MoReS4, two-dimensional structure by PBE -> lattice constant a 3.143 Å, lattice constant b 5.563 Å, mean distance to the nearest neighbour 2.397 Å, height between the outermost atoms 3.266 Å, shortest distance from S to its first shell of neighbours 2.381 Å, longest distance from S to its first shell of neighbours 2.465 Å